## interstitial molecular O$_{2}$ in amorphous In-Ga-Zn-O with In:Ga:Zn of 3:1:1, at a void-edge site hosting molecular O$_{2}$ (S = 1) at q = 0, neither O coordinated to a metal
HISS results
remark: a learned potential made the glass; not checked against measurements, and a related check on crystals missed; one site in one model
U_eff: 0.63 eV

## near-interfacial V_O in an amorphous SiO$_{2}$/InGaZnO$_{4}$ bilayer, both layers amorphous, 1.6 Å into the amorphous SiO2 from interface 1, total charge +2, reaction: H in the O vacancy + H on a nearby anion → the vacancy + H2
HISS results
remark: one path at one site in one model; an end point may not be fully relaxed; may include a change elsewhere in the stack; the path dips below its start; not checked against measurements
reaction energy, ΔE: 0.87 eV

## delta-Pd$_{2}$Al$_{3}$ (P$\bar{3}$m1)
DFT (r2SCAN) results
remark: not checked against measurements
ħ²ω_p² (Drude, E ∥ a): 39.6 eV²
cc component of the squared intraband plasma frequency, (ħω_p,cc)²: 25.4 eV²

## β-Si3N4 (P63/m), Pt on Si's site, in its lowest form at each charge
hybrid DFT (HSE06) results
remark: the supercell may bias an open shell's anisotropy; not checked against measurements
lowest principal elastic dipole moment at charge +1 and E$_{F}$ = E$_{v}$ (positive sign: defect expands the lattice): 0.0 eV
intermediate principal value of the elastic dipole tensor (positive = expansive) for charge state +1, Fermi level at the VBM: 9.3 eV
largest elastic dipole eigenvalue at charge +1, Fermi energy at the valence-band maximum (positive if the lattice expands): 18.0 eV